Calculated properties

crystal; symmetry; functional; remark; energy of mixing from Sn2Te3 and Sn2S3 in the R-3m structure [meV/atom]
Sn6Te7S2; P1; PET-OMAD-S (machine-learned potential); doubtful: it includes the strain energy of another functional's geometry; 21.43